Computed values

| formula | space group | method | remark | ratio of bulk modulus to shear modulus | longitudinal elastic wave velocity (v_l) [km/s] | transverse elastic wave velocity v_t [km/s] | mean sound velocity v_m [km/s] | Debye temperature [K] | theoretical minimum κ_L [W/m·K] |
|---|---|---|---|---|---|---|---|---|---|
| Sr2Rh5Zn5 | Pmmm | r2SCAN | metallic, and in good metals electrons carry most of the heat | 2.18 | 4.78 | 2.55 | 2.85 | 328 | 0.82 |
| MgGe2Te3 | Immm | r2SCAN+rVV10 | - | 1.45 | 4.22 | 2.53 | 2.80 | 280 | 0.58 |
| Hf3Ca2O8 | No. 12 | r2SCAN | - | 2.30 | 5.43 | 2.85 | 3.19 | 393 | 1.1 |
| AgSO4 | I-4 | r2SCAN | - | 1.36 | 3.75 | 2.28 | 2.52 | 315 | 0.82 |
| BaC2 | C2/c | r2SCAN | - | 4.02 | 3.79 | 1.64 | 1.85 | 193 | 0.48 |
| Au6PdCr2 | No. 12 | r2SCAN | metallic, and in good metals electrons carry most of the heat | 3.55 | 3.59 | 1.63 | 1.84 | 214 | 0.58 |
| potassium trithionate (K2S3O6) | No. 62 | r2SCAN | - | 2.16 | 3.60 | 1.93 | 2.15 | 247 | 0.62 |
| GaInZr4 | No. 124 | r2SCAN | metallic, and in good metals electrons carry most of the heat | 2.06 | 4.99 | 2.71 | 3.02 | 323 | 0.74 |